Within DFT (LDA), 21R-SiC in R3m (remark: doubtful: it includes the strain energy of another functional's geometry) is found to have a structural energy difference relative to the P63mc form of -0.87 meV atom⁻¹. wurtzite zinc sulfide in P63mc (wurtzite input cell) was studied in DFT-PBEsol, where its structural energy difference relative to the P63mc form equals 1.44 meV atom⁻¹.